compound, case, theory, remark, d_C-H [Å], d_C-Si [Å], vertical distance above the highest heavy atom of the adsorbate-free surface [Å]
"θ-TaN(0001), with a full layer of NH in the places of the next N", "C atom (in C3H9Si; bonded to 3 H and Si; one of 3 alike) of the adsorbed product of the step N-H* + SiMe3(NMe2) → N-SiMe3* + HNMe2, coverage 1.12 per nm²", r²SCAN+rVV10, an idealized termination; the program warned about the relaxation's electronic state; the product may have lower forms, 1.09, 1.89, 2.7